| compound | functional | remark | result |
|---|---|---|---|
| Y2Si2O7 (110) (C2/m) grown on RbHoS2 (0001) (R-3m) | r2SCAN+rVV10 with HSE06 band edges | 4f levels left out | valence band offset ΔEv (positive if lower in RbHoS2) -5.24 eV; conduction band offset ΔEc (positive if lower in RbHoS2) -1.77 eV |
| MgO (100) (Fm-3m) grown on LuN (100) (Fm-3m) | r2SCAN+rVV10 with HSE06 band edges | - | valence band offset ΔEv (positive if lower in LuN) -2.78 eV; conduction band offset ΔEc (positive if lower in LuN) 2.85 eV |
| GaP (110) (F-43m) grown on Y6WO12 (10-11) (R-3), fit 2 | r2SCAN+rVV10 with HSE06 band edges | - | valence band offset ΔEv (positive if lower in Y6WO12) 2.62 eV; conduction band offset ΔEc (positive if lower in Y6WO12) 0.416 eV |
| BN (0001) (P63/mmc) grown on MgB4 (100) (Pnma) | r2SCAN+rVV10 with HSE06 band edges | - | valence band offset ΔEv (positive if lower in MgB4) -4.28 eV; conduction band offset ΔEc (positive if lower in MgB4) 0.560 eV |
| LiCl (100) (Fm-3m) grown on BaWO4 (001) (I41/a) | r2SCAN+rVV10 with HSE06 band edges | - | valence band offset ΔEv (positive if lower in BaWO4) 1.20 eV; conduction band offset ΔEc (positive if lower in BaWO4) 2.87 eV |
| MoS2 (0001) (P63/mmc) grown on Ga2O3 (0001) (R-3c) | r2SCAN+rVV10 with HSE06 band edges | - | valence band offset ΔEv (positive if lower in Ga2O3) 1.49 eV; conduction band offset ΔEc (positive if lower in Ga2O3) -1.70 eV |
| P212121 Ag2SiO3(010) on Fm-3m Na2S(110) | r2SCAN+rVV10 with HSE06 band edges | - | valence band offset ΔEv (positive if lower in Na2S) 0.153 eV; conduction band offset ΔEc (positive if lower in Na2S) -1.41 eV |
| R-3m SrZrN2(10-14) on Pnma Zr3N4(101) | r2SCAN+rVV10 with HSE06 band edges | - | valence band offset ΔEv (positive if lower in Zr3N4) 0.148 eV; conduction band offset ΔEc (positive if lower in Zr3N4) -0.659 eV |
| BaF2 (111) (Fm-3m) grown on Ba2Bi2O5 (10-1) (P21/c) | r2SCAN+rVV10 with HSE06 band edges | - | valence band offset ΔEv (positive if lower in Ba2Bi2O5) -3.80 eV; conduction band offset ΔEc (positive if lower in Ba2Bi2O5) 2.31 eV |
| Y2O3 (110) (Ia-3) grown on InSe (0001) (P63/mmc) | r2SCAN+rVV10 with HSE06 band edges | - | valence band offset ΔEv (positive if lower in InSe) -0.603 eV; conduction band offset ΔEc (positive if lower in InSe) 3.95 eV |
| YOF (0001) (R-3m) grown on Cs2O (0001) (R-3m) | r2SCAN+rVV10 with HSE06 band edges | - | valence band offset ΔEv (positive if lower in Cs2O) -5.30 eV; conduction band offset ΔEc (positive if lower in Cs2O) -0.904 eV |
| CaF2 (111) (Fm-3m) grown on ZnO (0001)A (P63mc) | r2SCAN+rVV10 with HSE06 band edges | - | valence band offset ΔEv (positive if lower in ZnO) -1.58 eV; conduction band offset ΔEc (positive if lower in ZnO) 5.39 eV |
| Ag2O (100) (Pn-3m) grown on PrOI (001) (P4/nmm) | r2SCAN+rVV10 with HSE06 band edges | 4f levels left out | valence band offset ΔEv (positive if lower in PrOI) 2.02 eV; conduction band offset ΔEc (positive if lower in PrOI) -1.27 eV |
| Pm-3m KZnF3(100) on P4mm BaTiO3(100) | r2SCAN+rVV10 with HSE06 band edges | - | valence band offset ΔEv (positive if lower in BaTiO3) -2.00 eV; conduction band offset ΔEc (positive if lower in BaTiO3) 1.09 eV |
| P4/nmm LaOCl(001) on Fm-3m LiCl(100) | r2SCAN+rVV10 with HSE06 band edges | - | valence band offset ΔEv (positive if lower in LiCl) -0.225 eV; conduction band offset ΔEc (positive if lower in LiCl) -2.52 eV |
| P63mc AlN(10-10) on I41/amd YVO4(110) | r2SCAN+rVV10 with HSE06 band edges | - | valence band offset ΔEv (positive if lower in YVO4) 2.23 eV; conduction band offset ΔEc (positive if lower in YVO4) 3.42 eV |